Simulation summary

Ba<sub>2</sub>LaNbO<sub>6</sub> (010) surface in C2/m, 12.3 Å thick film by HSE06 -> computed energy gap 3.65 eV